Simulation summary

CoAgCu (P3m1)
functional: EAM (force field)
Voigt–Reuss–Hill shear modulus: 38.63 GPa
Hill Young's modulus EH: 105.7 GPa
elastic stiffness constant C11: 199.2 GPa
elastic stiffness constant C12: 105.2 GPa
elastic stiffness constant C13: 93.61 GPa
elastic stiffness constant C33: 219.0 GPa

W2TaN3 (No. 155)
functional: r2SCAN meta-GGA
ΔHf: -0.56 eV/atom